First-principles data

| formula | symmetry | method | result |
|---|---|---|---|
| AuAlTe2 | Cc | r2SCAN+rVV10 | mdh* 0.48 m0; 300 K effective density of valence-band states NV 8.4e+18 cm⁻³; valence-band separation Ev1 − Ev2 0.80 eV |
| sodium yttrium bromide (NaYBr₄) | P2/m, no. 10 | r2SCAN+rVV10 | mdh* 2.1 m0; 300 K effective density of valence-band states NV 7.4e+19 cm⁻³; valence-band separation Ev1 − Ev2 0.02 eV |
| CuC₃N₃H₄Cl | P1̄, no. 2 | r2SCAN+rVV10 | mdh* 11 m0; 300 K effective density of valence-band states NV 8.6e+20 cm⁻³; valence-band separation Ev1 − Ev2 0.01 eV |
| TiGeSe₄ | Cmc2₁, no. 36 | r2SCAN+rVV10 | mdh* 0.68 m0; 300 K effective density of valence-band states NV 1.4e+19 cm⁻³; valence-band separation Ev1 − Ev2 0.54 eV |
| C₁₈H₁₂N₆O₄Zn | C2, no. 5 | r2SCAN+rVV10 | mdh* 5.9 m0; 300 K effective density of valence-band states NV 3.6e+20 cm⁻³; valence-band separation Ev1 − Ev2 0.02 eV |
| BSCl | Pnma, no. 62 | r2SCAN+rVV10 | mdh* 3.0 m0; 300 K effective density of valence-band states NV 1.3e+20 cm⁻³; valence-band separation Ev1 − Ev2 0.00 eV |
| tin sulfide (Sn₃S₄) | C2/m, no. 12 | r2SCAN+rVV10 | mdh* 0.52 m0; 300 K effective density of valence-band states NV 9.4e+18 cm⁻³; valence-band separation Ev1 − Ev2 0.64 eV |
| IO2 | P21/c | r2SCAN+rVV10 | mdh* 1.0 m0; 300 K effective density of valence-band states NV 2.6e+19 cm⁻³; valence-band separation Ev1 − Ev2 0.53 eV |
| C24H26N2O14Zn2 | P-1 | r2SCAN+rVV10 | mdh* 10 m0; 300 K effective density of valence-band states NV 8e+20 cm⁻³; valence-band separation Ev1 − Ev2 0.93 eV |
| RbAgIBr₆ | Imm2, no. 44 | r2SCAN+rVV10 | mdh* 6.3 m0; 300 K effective density of valence-band states NV 4e+20 cm⁻³; splitting between the top valence band and the next same-spin band 0.39 eV |
| AgP₃Se₆ | C2, no. 5 | r2SCAN+rVV10 | mdh* 0.77 m0; 300 K effective density of valence-band states NV 1.7e+19 cm⁻³; valence-band separation Ev1 − Ev2 0.46 eV |
| AgMn5Cl12 | C2/m | r2SCAN+U+rVV10 | mdh* 8.6 m0; 300 K effective density of valence-band states NV 6.3e+20 cm⁻³; splitting between the top valence band and the next same-spin band 0.00 eV |
| YPTeSe₃ | P1̄, no. 2 | r2SCAN+rVV10 | mdh* 0.83 m0; 300 K effective density of valence-band states NV 1.9e+19 cm⁻³; valence-band separation Ev1 − Ev2 0.63 eV |
| cobalt hafnium chloride (CoHfCl₆) | C2/c, no. 15 | r2SCAN+U+rVV10 | mdh* 15 m0; 300 K effective density of valence-band states NV 1.4e+21 cm⁻³; splitting between the top valence band and the next same-spin band 0.00 eV |
| SmDyS₂I₂ | Pmm2, no. 25 | r2SCAN+rVV10 | mdh* 1.8 m0; 300 K effective density of valence-band states NV 6.2e+19 cm⁻³; valence-band separation Ev1 − Ev2 0.03 eV |
| BiPaTe4 | P2/m | r2SCAN+rVV10 | mdh* 3.4 m0; 300 K effective density of valence-band states NV 1.5e+20 cm⁻³; valence-band separation Ev1 − Ev2 0.13 eV |
| diphosphorus trisulfide | P2₁/c, no. 14 | r2SCAN+rVV10 | mdh* 3.5 m0; 300 K effective density of valence-band states NV 1.7e+20 cm⁻³; valence-band separation Ev1 − Ev2 0.00 eV |
| Sc₂S₂IBr | Pmm2, no. 25 | r2SCAN+rVV10 | mdh* 0.86 m0; 300 K effective density of valence-band states NV 2e+19 cm⁻³; valence-band separation Ev1 − Ev2 0.28 eV |
| silver ruthenium chloride (AgRuCl₄) | P1̄, no. 2 | r2SCAN+rVV10 | mdh* 7.2 m0; 300 K effective density of valence-band states NV 4.8e+20 cm⁻³; splitting between the top valence band and the next same-spin band 0.13 eV |
| platinum(IV) sulfide | P2₁/c, no. 14 | r2SCAN+rVV10 | mdh* 1.2 m0; 300 K effective density of valence-band states NV 3.4e+19 cm⁻³; valence-band separation Ev1 − Ev2 0.00 eV |
| sodium hexachloroniobate | P2₁/c, no. 14 | r2SCAN+rVV10 | mdh* 4.5 m0; 300 K effective density of valence-band states NV 2.4e+20 cm⁻³; valence-band separation Ev1 − Ev2 0.00 eV |